A carbon-for-oxygen substitution paired with a zirconium-for-aluminum substitution (C$_\text{O}$–Zr$_\text{Al}$) in sapphire (Al$_{2}$O$_{3}$) (charge 0, spin 1/2, about C1 symmetry, nucleus: Zr with 5 O at 2.00 to 2.18 Å and 1 C at 2.04 Å, part of the defect, 2.04 Å from the atom with the most spin) was studied in PBEsol on HSE06 geometries (remark: the isotropic part lacks core polarization), where its ⁹¹Zr dipolar hyperfine term T (A∥ = a$_{iso}$ + 2T) equals -25.8 MHz.
Within r2SCAN+rVV10, the band of the antisymmetric W-F stretch of F bonded to W (the lower in wavenumber of 2 such; one mode per cell) at the reacting site after the step O-SiMe3* + WF6 → O-WF5* + SiMe3F (earlier: SiMe3(NMe2) binds at O-H and loses NMe2 as HNMe2) on (101) surface of α-cristobalite SiO$_{2}$ with 4.9 Q³ silanols/nm² (A$_{cell}$ = 1.6 nm²) (remark: the product may have lower forms) is found to have a mean bond distance of the stretching bonds of 1.875 Å and a longitudinal Cartesian force constant between the bonded atoms of 22.3 eV/Å².
GaN (F$\bar{4}$3m) (shear plane (111), shear direction [1$\bar{1}$0], remaining stresses zero) was studied in DFT-r2SCAN, where its frequency of the softest non-translational phonon mode in a small supercell under 35% shear strain (negative values denote imaginary modes) equals 2.31 THz.
Within RPBE//rev-vdW-DF2, the reaction Rh(EtCp)(cod)* → Rh(cod)* + (EtCp)* on Rh(111) precovered with 5.7 CO per nm² (1.57 nm² cell, cod: 1,5-cyclooctadiene) (remark: the clean surface's value is doubtful; the saddle is mainly another motion than the bond's breaking) is found to have a transition-state destabilisation relative to the clean surface, both energies referenced to the gas (positive = less stable) of -0.90 eV.
Titanium in an interstitial position (Ti$_\text{i}$) in ordered AlSb$_{0.125}$As$_{0.875}$ (F$\bar{4}$3m) (ordered phase of the alloy, optimal growth conditions for incorporation, Ti chemical potential -1.11 eV relative to its elemental reference) was studied in r2SCAN with HSE06 band edges (remark: a lower state may be missing; an unsure finite-size correction; not checked against measurements), where its defect formation energy of the +4 charge state for E$_{F}$ at the valence band edge equals 1.19 eV and its defect formation energy of the +3 charge state for E$_{F}$ at the valence band edge equals 1.05 eV.
A platinum-for-zirconium substitution (Pt$_\text{Zr}$) in monoclinic ZrO$_{2}$ (total magnetization (μB): 1 for q = +1, 0 for q = 0) was studied in DFT-r2SCAN, where its generalized coordinate change ΔQ, charge states +1/0 equals 1.45 amu^½ Å and its maximum displacement of any atom between the q = +1 and q = 0 geometries equals 0.09 Å.
Iron in an interstitial position (Fe$_\text{i}$) in m-HfO$_{2}$ (total magnetization (μB): 3 for q = +1, 2 for q = 0) was studied in DD-r2SCAN (remark: one vibration describes it poorly; the host also self-traps holes; such values missed their lab check), where its emission FWHM at 0 K for hole capture in charge state 0 equals 0.40 eV.
polar o-ZrO$_{2}$ with 12.5% of the cations replaced by Gd and 3.12% of the O sites left vacant as compensation ((001) film with ε$_{xx}$ = ε$_{yy}$ = +2% in the film plane, one quasirandom Zr$_{28}$Gd$_{4}$O$_{62}$ supercell, monodomain, index 1 for the long axis, index 3 for the polarization direction relative to fluorite) was studied in r2SCAN+rVV10 (remark: not checked against measurements; a more distorted form of the stress-free polar phase is lower), where its effective piezoelectric coefficient d$_{33}$,f of a clamped film along the film normal equals -5.51 pm/V.